Relaxed structures from a DFT study of a Si dangling bond (backed by two Si and one O) near the interface of La-doped HfO2/SiO2 on Si(001)

They can include metastable forms and reference structures, such as a clean host or a free molecule. Learned potentials proposed many of the starting structures, and made any amorphous part.

A reaction's end (H4Hf29La4O128Si122), relaxed in r2SCAN:
287
Lattice="10.8885 0 0 0 10.8885 0 -0.2157 0.2866 38.3443" pbc="T T T"
Si 7.337 1.5 0.136
Si 6.412 6.604 0.315
Si 3.548 9.48 0.282
Si 1.634 7.015 0.449
Si 9.24 3.972 0.455
Si 4.28 4.352 0.507
Si 9.936 10.039 0.491
Si 0.674 0.963 0.596
Si 5.514 2.626 1.484
Si 5.308 8.328 1.513
Si 10.866 8.21 1.643
Si 8 5.511 1.692
Si 2.488 0.041 1.762
Si 8.237 0.093 1.787
Si 10.744 2.783 1.81
Si 2.764 5.529 1.851
Si 4.022 1.418 2.926
Si 6.71 4.06 3.023
Si 9.429 6.88 2.979
Si 6.718 9.6 2.95
Si 1.302 4.147 3.071
Si 4.072 6.987 3.099
Si 9.428 1.487 3.237
Si 1.243 9.537 3.157
Si 5.349 0.059 4.339
Si 2.685 2.768 4.374
Si 5.389 5.506 4.377
Si 10.79 5.523 4.377
Si 8.072 8.237 4.351
Si 10.801 0.057 4.489
Si 8.031 2.82 4.511
Si 2.651 8.235 4.485
Si 4.002 4.163 5.74
Si 1.323 1.419 5.785
Si 6.668 1.407 5.783
Si 9.446 4.184 5.786
Si 1.262 6.855 5.782
Si 6.756 6.856 5.753
Si 4.023 9.614 5.781
Si 9.41 9.577 5.775
Si 5.332 2.799 7.13
Si 10.807 2.794 7.109
Si 2.633 5.491 7.118
Si 5.375 8.22 7.114
Si 10.794 8.235 7.132
Si 8.057 10.938 7.123
Si 2.667 0.062 7.16
Si 8.106 5.533 7.159
Si 3.991 1.446 8.515
Si 9.433 1.418 8.465
Si 1.265 4.149 8.475
Si 6.72 4.149 8.484
Si 3.999 6.858 8.477
Si 9.457 6.894 8.521
Si 1.286 9.58 8.505
Si 6.718 9.587 8.496
Si 10.813 0.086 9.837
Si 2.575 2.769 9.839
Si 8.07 2.772 9.84
Si -0.051 5.529 9.849
Si 5.376 0.088 9.852
Si 5.361 5.503 9.852
Si 2.647 8.201 9.868
Si 8.073 8.238 9.862
Si 9.472 4.129 11.139
Si 3.934 4.132 11.159
Si 6.712 6.877 11.223
Si 4.033 9.595 11.179
Si 9.439 9.63 11.18
Si 1.25 1.436 11.261
Si 6.734 1.423 11.274
Si 1.313 6.83 11.276
Si 5.109 2.63 12.532
Si 8.102 5.442 12.475
Si 10.795 8.27 12.514
Si 2.671 10.929 12.536
Si 10.762 2.838 12.603
Si 5.359 8.254 12.578
Si 8.129 10.965 12.619
Si 2.687 5.431 12.657
H 5.449 3.99 13.411
Si 9.453 6.83 13.787
Si 4.131 6.795 13.937
Si 1.293 9.611 13.872
Si 9.418 1.5 14.008
Si 6.759 9.604 13.954
Si 3.846 1.364 14.122
Si 1.289 4.056 14.067
Si 6.8 4.379 14.115
Si 0.297 0.443 15.112
Si 0.222 5.846 15.138
Si 2.515 8.013 15.101
Si 7.916 7.935 15.153
Si 5.603 0.28 15.286
Si 7.762 2.604 15.339
Si 1.946 2.169 15.441
Si 5.551 5.786 15.631
O 1.347 6.955 15.558
O 6.655 1.461 15.742
O 6.757 6.985 15.783
O 8.91 8.406 16.375
H 10.776 10.841 16.445
O 3.17 8.582 16.489
O 10.475 5.431 16.576
O 8.234 3.385 16.699
O 5.045 10.468 16.651
O 2.019 2.346 17.105
Si 3.791 9.762 17.383
O 2.646 10.826 17.705
Si 8.928 8.319 17.977
Si 8.161 3.952 18.218
Si 10.535 5.624 18.161
Si 1.919 1.244 18.332
O 7.282 5.305 18.385
O 7.451 7.976 18.524
O 9.443 9.744 18.487
O 0.372 0.822 18.642
O 9.901 7.102 18.571
O 9.651 4.388 18.714
O 1.13 5.594 18.797
O 4.324 9.143 18.781
O 7.535 2.788 19.124
O 5.216 6.687 19.112
Si 6.837 6.627 19.213
Si 10.321 10.682 19.476
O 2.597 1.681 19.729
Si 4.295 7.84 19.765
O 5.748 0.965 19.908
O 2.822 7.212 20.044
Si 2.068 5.77 20.106
O 3.225 4.647 20.159
Si 6.581 2.271 20.315
O 0.348 9.569 20.27
O 9.391 0.582 20.499
O 5.605 3.551 20.704
O 7.31 6.676 20.758
O 2.899 9.881 20.889
O 5.128 8.465 21.034
Hf 4.774 10.593 21.092
O 0.596 3.096 21.254
Si 4.285 4.284 21.332
O 1.07 5.661 21.409
La 9.948 7.41 21.483
Si 1.435 9.776 21.502
O 9.498 5.001 21.568
Hf 2.132 1.952 21.673
O 7.468 2.089 21.666
O 8.481 9.182 21.659
Si 0.051 4.411 21.972
O 4.939 5.558 22.086
Hf 8.378 0.275 22.17
O 1.099 0.3 22.252
O 3.945 0.943 22.343
Hf 6.802 8.287 22.331
O 3.467 3.412 22.414
O 1.108 8.536 22.437
O 6.325 10.399 22.405
La 7.35 4.588 22.511
O 7.841 6.8 23.162
O 9.649 0.548 23.599
O 0.006 4.151 23.557
O 2.657 6.793 23.694
O 10.232 7.419 23.763
O 5.304 8.126 23.834
O 1.968 1.992 23.939
Hf 4.503 6.362 23.924
O 5.805 2.577 24.085
Hf 4.011 1.779 24.214
O 7.587 9.114 24.348
Hf 1.17 7.857 24.444
O 6.217 5.165 24.477
Hf 0.5 0.802 24.572
O 1.372 9.902 24.95
Hf 8.659 7.475 24.979
O 4.175 10.821 25.011
Hf 5.879 9.737 25.249
Hf 10.727 4.29 25.523
O 0.808 6.032 25.453
O 9.008 5.477 25.574
O 10.392 2.163 25.746
Hf 5.998 3.682 25.793
O 4.193 5.849 25.863
O 4.213 2.69 26.18
O 2.268 7.925 26.302
O 9.867 8.462 26.254
O 7.713 2.996 26.422
O 4.827 8.679 26.566
Hf 2.789 9.871 26.56
O 6.672 10.912 26.635
O 1.893 0.875 26.704
O 1.544 3.985 26.808
Hf 2.332 5.928 26.786
O 7.441 7.394 26.823
Hf 9.171 1.986 27.442
O 6.322 5.044 27.368
Hf 5.405 6.866 27.352
O 9.893 4.098 27.535
Hf 8.309 5.448 27.54
O 9.689 10.912 27.733
Hf 3.184 1.989 27.815
O 4.069 10.899 27.943
Hf 9.015 8.788 28
O 3.803 5.96 28.295
O 1.089 6.134 28.405
O 1.73 9.563 28.412
Hf 6.153 0.352 28.52
O 9.245 6.806 28.694
O -0.137 2.142 28.809
Hf 0.68 4.06 28.808
O 7.619 1.78 28.944
O 5.044 2.133 29.045
O 7.416 9.61 29.019
O 2.522 3.391 29.156
Hf 0.357 11.058 29.151
O 5.782 7.235 29.293
O 8.043 4.642 29.428
O 10.355 9.162 29.488
O 2.272 0.926 29.573
Hf 1.155 7.735 29.698
O 3.217 8.021 29.819
Hf 3.254 10.041 29.966
Hf 6.705 3.295 30.128
O 5.26 10.225 30.142
Hf 4.136 6.176 30.241
O 5.11 4.437 30.524
Hf 6.469 8.637 30.626
O -0.049 4.645 30.656
O 2.179 5.797 30.841
Hf 9.088 5.899 30.807
O 8.108 7.625 30.893
O -0.165 7.151 31.024
La 3.591 2.352 31.144
O -0.082 0.531 31.161
O 1.5 9.254 31.19
O 6.112 2.012 31.649
O 1.188 2.909 31.743
O 5.118 7.442 31.744
O 7.859 4.276 31.84
Si 1.346 4.689 31.801
O 3.358 10.892 31.86
La 9.772 8.974 31.984
Si 0.059 1.793 32.172
O 9.448 2.344 32.286
O 2.951 4.311 32.542
O 7.247 9.601 32.452
O 9.259 6.547 32.926
Si 8.489 3.392 33.053
Hf 2.293 9.698 33.055
O 0.67 5.243 33.154
Si 6.035 1.972 33.273
Si 4.634 7.442 33.309
O 3.1 7.931 33.351
O 4.829 3.044 33.618
O 0.533 1.333 33.679
O 4.803 5.871 33.746
O 5.771 0.467 33.807
Si 3.983 4.458 33.779
O 7.392 2.558 33.902
Si 10.148 5.613 33.866
O 0.304 9.728 33.869
Si 6.478 9.868 33.864
O 9.335 4.227 34.126
O 5.502 8.573 34.095
O 3.068 10.663 34.616
Si 0.052 11.088 34.766
O 3.26 4.455 35.197
O 7.404 9.889 35.208
O 9.431 0.541 35.251
O 10.502 6.197 35.326
Si 2.625 0.407 36.006
O 2.755 2.024 36.022
O 1.003 11.006 36.075
Si 8.25 10.824 36.223
Si 2.495 3.584 36.306
O 0.945 4.065 36.308
Si 0.091 5.41 36.65
O 7.254 0.982 37.014
O 3.474 10.642 37.239
H 6.832 7.411 37.422
O 9.045 9.963 37.355
O 9.689 4.986 37.51
O 0.963 6.474 37.478
H 0.812 1.81 37.628
O 3.134 3.944 37.727
O 8.013 3.121 38.198
O 5.081 5.754 38.193
O 2.407 8.476 38.225

A reaction's end (H4Hf29La4O128Si122), relaxed in r2SCAN:
287
Lattice="10.8885 0 0 0 10.8885 0 -0.2157 0.2866 38.3443" pbc="T T T"
Si 7.336 1.492 0.134
Si 6.412 6.594 0.312
Si 3.548 9.472 0.28
Si 1.635 7.006 0.448
Si 9.239 3.963 0.452
Si 4.279 4.343 0.505
Si 9.936 10.031 0.488
Si 0.674 0.955 0.594
Si 5.514 2.618 1.482
Si 5.309 8.319 1.509
Si 10.866 8.201 1.64
Si 7.999 5.501 1.689
Si 2.487 0.031 1.761
Si 8.237 0.084 1.784
Si 10.743 2.773 1.807
Si 2.763 5.519 1.849
Si 4.022 1.409 2.924
Si 6.718 9.589 2.948
Si 6.711 4.049 3.022
Si 9.429 6.87 2.975
Si 1.3 4.137 3.068
Si 4.073 6.976 3.093
Si 9.428 1.477 3.234
Si 1.242 9.527 3.154
Si 5.349 0.05 4.335
Si 8.072 8.225 4.348
Si 2.683 2.758 4.371
Si 5.388 5.495 4.374
Si 10.787 5.512 4.375
Si 10.8 0.046 4.486
Si 8.033 2.808 4.511
Si 2.652 8.221 4.479
Si 4 4.152 5.737
Si 6.758 6.842 5.748
Si 1.32 1.409 5.782
Si 6.668 1.396 5.782
Si 9.446 4.172 5.788
Si 1.262 6.842 5.776
Si 4.024 9.601 5.771
Si 9.409 9.566 5.772
Si 5.329 2.789 7.125
Si 10.808 2.783 7.114
Si 2.63 5.479 7.116
Si 5.381 8.213 7.104
Si 10.795 8.22 7.125
Si 2.666 10.934 7.148
Si 8.058 10.927 7.123
Si 8.098 5.514 7.16
Si 3.996 1.42 8.498
Si 9.426 1.412 8.467
Si 1.276 4.13 8.484
Si 6.712 4.131 8.494
Si 4.006 6.849 8.461
Si 9.456 6.878 8.51
Si 1.282 9.569 8.496
Si 6.719 9.574 8.494
Si 5.388 0.085 9.845
Si 10.81 0.074 9.829
Si 2.594 2.738 9.835
Si 10.818 5.498 9.843
Si 2.667 8.201 9.848
Si 8.046 2.74 9.855
Si 5.351 5.503 9.852
Si 8.077 8.223 9.855
Si 9.431 4.12 11.146
Si 3.991 4.064 11.157
Si 6.741 6.844 11.219
Si 1.289 6.86 11.231
Si 4.028 9.612 11.168
Si 9.43 9.628 11.172
Si 1.252 1.416 11.252
Si 6.68 1.425 11.309
Si 2.461 5.214 12.483
Si 8.059 5.393 12.532
Si 5.423 8.302 12.517
Si 10.791 8.274 12.501
Si 10.712 2.786 12.573
Si 2.687 10.945 12.55
Si 8.117 10.957 12.617
Si 5.26 2.795 12.678
H 3.658 5.76 13.429
Si 9.476 6.805 13.748
Si 1.278 9.625 13.853
Si 9.383 1.493 14.023
Si 6.59 4.235 13.987
Si 6.789 9.582 13.986
Si 3.892 1.398 14.099
Si 1.208 3.966 14.079
Si 4.341 7.029 14.113
Si 0.28 0.438 15.113
Si 0.225 5.823 15.109
Si 2.492 8.059 15.105
Si 7.985 7.881 15.155
Si 5.611 0.281 15.291
Si 7.712 2.651 15.324
Si 1.97 2.121 15.438
O 1.431 6.872 15.451
Si 5.633 5.725 15.655
O 6.671 1.444 15.771
O 6.945 6.811 15.792
O 8.954 8.412 16.373
H 10.779 10.816 16.444
O 3.081 8.609 16.526
O 10.504 5.479 16.572
O 5.03 10.433 16.63
O 8.209 3.414 16.69
O 2.006 2.356 17.096
Si 3.774 9.773 17.395
O 2.662 10.862 17.731
Si 8.936 8.326 17.975
Si 8.161 3.958 18.214
Si 10.543 5.636 18.161
Si 1.912 1.272 18.34
O 7.282 5.305 18.419
O 7.45 7.979 18.498
O 9.439 9.751 18.497
O 0.368 0.834 18.642
O 9.903 7.109 18.583
O 9.659 4.391 18.69
O 1.133 5.606 18.805
O 4.321 9.142 18.78
O 7.547 2.789 19.125
O 5.22 6.697 19.127
Si 6.842 6.642 19.218
Si 10.319 10.695 19.48
O 2.584 1.72 19.735
Si 4.296 7.85 19.775
O 5.753 0.974 19.915
Si 2.07 5.781 20.115
O 2.824 7.223 20.057
O 3.229 4.66 20.163
Si 6.589 2.28 20.315
O 0.351 9.584 20.273
O 9.392 0.594 20.505
O 5.611 3.56 20.702
O 7.32 6.715 20.76
O 2.902 9.903 20.883
O 5.128 8.481 21.042
Hf 4.778 10.608 21.104
O 0.59 3.108 21.26
Si 4.293 4.295 21.332
O 1.071 5.671 21.417
La 9.953 7.429 21.481
Si 1.441 9.793 21.503
O 9.496 5.02 21.55
Hf 2.131 1.971 21.682
O 7.472 2.102 21.67
O 8.486 9.199 21.668
Si 0.043 4.425 21.971
O 4.952 5.568 22.083
Hf 8.381 0.29 22.179
O 1.104 0.314 22.257
Hf 6.808 8.299 22.336
O 3.943 0.957 22.35
O 3.474 3.427 22.417
O 1.118 8.549 22.436
O 6.328 10.412 22.418
La 7.358 4.599 22.51
O 7.844 6.808 23.167
O 9.654 0.559 23.606
O -0.022 4.162 23.555
O 2.665 6.802 23.687
O 10.237 7.432 23.763
O 5.309 8.134 23.837
O 1.968 2.01 23.945
Hf 4.51 6.368 23.923
O 5.808 2.575 24.092
Hf 4.011 1.787 24.223
Hf 1.178 7.863 24.44
O 7.592 9.122 24.354
O 6.22 5.166 24.475
Hf 0.507 0.811 24.578
O 1.377 9.907 24.95
Hf 8.666 7.484 24.982
O 4.175 10.828 25.014
Hf 5.882 9.746 25.25
O 0.817 6.033 25.444
Hf 10.727 4.296 25.525
O 9.012 5.488 25.579
O 10.395 2.17 25.75
Hf 6.002 3.687 25.795
O 4.196 5.858 25.861
O 4.215 2.7 26.186
O 2.27 7.929 26.301
O 9.872 8.469 26.259
O 7.718 3.004 26.425
O 4.829 8.687 26.567
Hf 2.791 9.875 26.56
O 6.673 10.92 26.638
O 1.897 0.881 26.7
O 1.545 3.991 26.809
Hf 2.335 5.931 26.785
O 7.444 7.402 26.826
Hf 9.174 1.991 27.446
O 6.324 5.051 27.367
Hf 5.407 6.873 27.351
O 9.895 4.104 27.538
Hf 8.311 5.455 27.542
O 9.69 10.917 27.736
Hf 3.186 1.993 27.817
O 4.07 10.903 27.945
Hf 9.016 8.793 28.003
O 3.806 5.963 28.293
O 1.091 6.139 28.403
O 1.729 9.569 28.411
Hf 6.154 0.358 28.523
O 9.248 6.811 28.697
O -0.135 2.147 28.811
Hf 0.682 4.066 28.809
O 7.619 1.786 28.946
O 5.044 2.137 29.048
O 7.417 9.615 29.022
O 2.524 3.394 29.158
Hf 0.357 11.062 29.154
O 5.782 7.239 29.293
O 8.043 4.647 29.43
O 10.355 9.167 29.491
O 2.272 0.93 29.574
Hf 1.154 7.739 29.697
O 3.216 8.023 29.816
Hf 3.254 10.044 29.966
Hf 6.706 3.299 30.131
O 5.259 10.228 30.143
Hf 4.135 6.178 30.239
O 5.11 4.44 30.526
Hf 6.468 8.64 30.626
O -0.049 4.648 30.657
O 2.18 5.797 30.84
Hf 9.089 5.902 30.808
O 8.108 7.628 30.895
O -0.163 7.155 31.026
La 3.592 2.355 31.146
O -0.082 0.534 31.163
O 1.501 9.258 31.188
O 6.114 2.013 31.65
O 1.188 2.911 31.744
O 5.117 7.444 31.743
O 7.86 4.278 31.842
Si 1.346 4.691 31.802
O 3.359 10.894 31.861
La 9.771 8.977 31.984
Si 0.059 1.795 32.174
O 9.449 2.346 32.289
O 2.951 4.313 32.544
O 7.246 9.604 32.451
O 9.26 6.55 32.928
Si 8.489 3.394 33.054
Hf 2.293 9.697 33.053
O 0.67 5.246 33.154
Si 6.036 1.973 33.274
Si 4.633 7.443 33.307
O 3.099 7.93 33.349
O 4.829 3.045 33.618
O 0.535 1.335 33.681
O 4.803 5.872 33.748
O 5.771 0.468 33.809
Si 3.984 4.459 33.78
O 7.392 2.56 33.904
Si 10.148 5.615 33.867
O 0.305 9.728 33.868
Si 6.477 9.869 33.862
O 9.334 4.23 34.128
O 5.499 8.574 34.093
O 3.07 10.658 34.617
Si 0.053 11.088 34.765
O 3.262 4.454 35.199
O 7.406 9.885 35.205
O 9.431 0.539 35.25
O 10.503 6.196 35.328
Si 2.626 0.403 36.005
O 2.757 2.02 36.018
O 1.004 11.004 36.074
Si 8.251 10.819 36.221
Si 2.495 3.579 36.304
O 0.945 4.058 36.304
Si 0.091 5.403 36.649
O 7.253 0.975 37.012
O 3.473 10.637 37.239
H 6.834 7.399 37.419
O 9.046 9.957 37.351
O 9.69 4.978 37.508
O 0.966 6.464 37.478
H 0.815 1.804 37.628
O 3.132 3.934 37.727
O 8.013 3.112 38.195
O 5.08 5.745 38.19
O 2.408 8.468 38.223

A reaction's end (H4Hf29La4O128Si122), relaxed in r2SCAN:
287
Lattice="10.8885 0 0 0 10.8885 0 -0.2157 0.2866 38.3443" pbc="T T T"
Si 7.344 1.491 0.138
Si 6.423 6.591 0.312
Si 3.557 9.471 0.282
Si 9.248 3.962 0.456
Si 4.29 4.341 0.505
Si 1.644 7.006 0.45
Si 9.945 10.029 0.489
Si 0.684 0.952 0.596
Si 5.523 2.616 1.485
Si 5.32 8.316 1.508
Si 10.875 8.2 1.643
Si 8.008 5.5 1.693
Si 2.497 0.03 1.764
Si 8.247 0.082 1.786
Si 10.754 2.772 1.808
Si 2.774 5.518 1.849
Si 4.032 1.407 2.927
Si 6.728 9.587 2.948
Si 6.72 4.048 3.026
Si 9.439 6.868 2.978
Si 1.313 4.135 3.069
Si 4.086 6.974 3.095
Si 9.439 1.476 3.236
Si 1.252 9.526 3.158
Si 5.361 0.047 4.336
Si 2.694 2.757 4.375
Si 5.398 5.492 4.38
Si 10.801 5.511 4.376
Si 8.081 8.223 4.35
Si 10.81 0.047 4.49
Si 8.044 2.808 4.512
Si 2.666 8.222 4.48
Si 4.011 4.148 5.745
Si 1.331 1.41 5.788
Si 6.68 1.394 5.781
Si 9.46 4.171 5.788
Si 1.28 6.84 5.775
Si 6.768 6.841 5.753
Si 4.034 9.603 5.777
Si 9.419 9.565 5.774
Si 5.344 2.782 7.13
Si 10.82 2.784 7.119
Si 2.64 5.476 7.123
Si 5.385 8.207 7.107
Si 10.814 8.222 7.118
Si 8.067 10.926 7.124
Si 8.117 5.515 7.16
Si 2.679 10.939 7.156
Si 4.004 1.427 8.515
Si 9.438 1.409 8.469
Si 1.281 4.133 8.495
Si 6.732 4.127 8.488
Si 4.013 6.845 8.472
Si 9.484 6.879 8.503
Si 1.295 9.569 8.497
Si 6.721 9.575 8.491
Si 10.828 0.078 9.832
Si 5.371 5.489 9.845
Si 8.105 8.231 9.828
Si 8.061 2.737 9.857
Si 2.611 2.76 9.854
Si -0.052 5.513 9.859
Si 2.657 8.19 9.857
Si 5.384 10.959 9.857
Si 9.458 4.113 11.145
Si 3.994 4.097 11.181
Si 6.783 6.84 11.176
Si 4.031 9.577 11.181
Si 9.439 9.63 11.166
Si 1.272 1.418 11.258
Si 6.69 1.414 11.299
Si 1.323 6.833 11.268
Si 8.066 5.383 12.515
Si 5.45 8.25 12.501
Si 10.775 8.252 12.494
Si 10.768 2.821 12.582
Si 2.678 5.389 12.62
Si 2.697 10.93 12.564
Si 8.125 10.961 12.611
Si 5.252 2.773 12.652
Si 4.393 6.565 13.727
Si 9.451 6.798 13.762
Si 1.16 9.716 13.839
Si 9.365 1.555 13.993
Si 6.562 4.23 13.951
Si 6.777 9.582 13.963
Si 3.882 1.4 14.107
Si 1.295 4.028 14.053
H 3.415 7.829 14.244
Si 0.231 0.533 15.122
Si 0.22 5.814 15.104
Si 7.929 7.881 15.139
Si 2.269 8.223 15.202
Si 5.608 0.281 15.278
Si 7.689 2.669 15.305
Si 1.967 2.171 15.441
O 1.414 6.895 15.472
Si 5.559 5.724 15.565
O 6.821 6.852 15.74
O 6.671 1.442 15.755
O 8.904 8.376 16.37
H 10.745 10.864 16.44
O 3.086 8.616 16.534
O 10.512 5.463 16.572
O 5.045 10.428 16.628
O 8.187 3.427 16.674
O 2.011 2.371 17.107
Si 3.791 9.788 17.404
O 2.67 10.872 17.722
Si 8.915 8.316 17.972
Si 8.136 3.961 18.199
Si 10.528 5.626 18.16
Si 1.914 1.278 18.338
O 7.259 5.311 18.399
O 7.434 7.982 18.515
O 9.444 9.741 18.473
O 0.373 0.824 18.637
O 9.886 7.1 18.575
O 9.634 4.387 18.684
O 1.113 5.599 18.818
O 4.319 9.141 18.784
O 7.52 2.791 19.107
O 5.202 6.694 19.124
Si 6.824 6.638 19.219
Si 10.316 10.685 19.466
O 2.582 1.715 19.738
Si 4.283 7.847 19.78
O 5.737 0.971 19.91
Si 2.058 5.777 20.121
O 2.809 7.221 20.055
O 3.219 4.659 20.165
Si 6.576 2.278 20.306
O 0.344 9.575 20.264
O 9.382 0.583 20.485
O 5.599 3.557 20.701
O 7.302 6.698 20.76
O 2.895 9.895 20.879
O 5.118 8.475 21.045
Hf 4.77 10.604 21.104
O 0.583 3.103 21.258
Si 4.282 4.291 21.334
O 1.065 5.665 21.428
O 9.49 5.014 21.547
La 9.946 7.422 21.483
Si 1.432 9.786 21.497
Hf 2.123 1.967 21.683
O 7.467 2.099 21.655
O 8.48 9.192 21.661
Si 0.034 4.418 21.972
O 4.942 5.564 22.085
O 1.095 0.308 22.249
Hf 8.376 0.286 22.164
Hf 6.802 8.295 22.336
O 3.934 0.95 22.352
O 3.465 3.423 22.419
O 1.107 8.545 22.432
O 6.326 10.409 22.409
La 7.35 4.595 22.506
O 7.842 6.805 23.163
O 9.646 0.557 23.594
O -0.038 4.15 23.555
O 2.664 6.807 23.682
O 10.233 7.426 23.763
O 5.306 8.13 23.838
O 1.959 2.003 23.943
Hf 4.506 6.366 23.925
O 5.798 2.573 24.087
Hf 4.004 1.782 24.226
Hf 1.173 7.86 24.439
O 7.587 9.118 24.351
O 6.218 5.163 24.474
Hf 0.496 0.805 24.573
O 1.371 9.905 24.948
Hf 8.661 7.481 24.982
O 4.175 10.823 25.015
Hf 5.879 9.739 25.256
O 0.818 6.024 25.435
Hf 10.721 4.291 25.526
O 9.01 5.487 25.582
O 10.391 2.162 25.749
Hf 6 3.683 25.793
O 4.191 5.852 25.86
O 4.212 2.695 26.186
O 2.262 7.924 26.3
O 9.867 8.466 26.257
O 7.713 2.993 26.419
O 4.822 8.679 26.568
Hf 2.785 9.871 26.562
O 6.673 10.912 26.642
O 1.897 0.878 26.7
O 1.539 3.987 26.809
Hf 2.329 5.927 26.786
O 7.438 7.4 26.825
Hf 9.169 1.986 27.446
O 6.323 5.046 27.364
Hf 5.403 6.867 27.353
O 9.889 4.098 27.538
Hf 8.309 5.454 27.545
O 9.687 10.913 27.737
Hf 3.185 1.988 27.82
O 4.068 10.898 27.946
Hf 9.014 8.792 28.003
O 3.802 5.957 28.293
O 1.086 6.135 28.402
O 1.726 9.565 28.411
Hf 6.151 0.353 28.527
O 9.245 6.811 28.696
O -0.138 2.142 28.811
Hf 0.679 4.06 28.809
O 7.617 1.783 28.946
O 5.041 2.131 29.049
O 7.416 9.611 29.024
O 2.521 3.391 29.158
Hf 0.355 11.058 29.157
O 5.78 7.235 29.294
O 8.04 4.645 29.432
O 10.353 9.164 29.492
O 2.27 0.925 29.574
Hf 1.152 7.734 29.699
O 3.215 8.019 29.814
Hf 3.252 10.039 29.967
Hf 6.705 3.296 30.134
O 5.257 10.223 30.145
Hf 4.133 6.174 30.241
O 5.11 4.437 30.525
Hf 6.467 8.635 30.629
O -0.051 4.644 30.657
O 2.176 5.798 30.839
Hf 9.087 5.898 30.813
O 8.106 7.623 30.896
O -0.166 7.151 31.027
La 3.591 2.35 31.148
O -0.083 0.531 31.165
O 1.501 9.254 31.188
O 6.114 2.009 31.651
O 1.187 2.908 31.744
O 5.114 7.441 31.744
O 7.86 4.273 31.843
Si 1.345 4.688 31.801
O 3.357 10.891 31.861
La 9.769 8.973 31.988
Si 0.06 1.792 32.176
O 9.449 2.342 32.291
O 2.952 4.313 32.539
O 7.246 9.6 32.453
O 9.259 6.545 32.931
Si 8.489 3.39 33.057
Hf 2.293 9.694 33.056
O 0.669 5.241 33.154
Si 6.035 1.969 33.275
Si 4.633 7.439 33.309
O 3.099 7.926 33.35
O 4.827 3.041 33.615
O 0.537 1.331 33.681
O 4.804 5.868 33.746
O 5.771 0.464 33.809
Si 3.983 4.456 33.779
O 7.39 2.557 33.905
Si 10.149 5.611 33.87
O 0.306 9.725 33.868
Si 6.478 9.865 33.865
O 9.335 4.226 34.13
O 5.501 8.57 34.094
O 3.071 10.655 34.617
Si 0.054 11.085 34.767
O 9.433 0.536 35.249
O 3.259 4.451 35.195
O 7.407 9.883 35.206
O 10.508 6.193 35.329
Si 2.629 0.401 36.007
O 2.76 2.018 36.017
O 1.006 11 36.074
Si 8.254 10.816 36.224
Si 2.5 3.577 36.306
O 0.949 4.057 36.31
Si 0.097 5.403 36.653
O 7.258 0.973 37.015
O 3.478 10.635 37.239
H 6.847 7.394 37.42
O 9.053 9.955 37.352
O 9.694 4.979 37.511
O 0.972 6.465 37.479
H 0.826 1.8 37.63
O 3.145 3.932 37.724
O 8.024 3.109 38.197
O 5.092 5.742 38.19
O 2.416 8.466 38.224
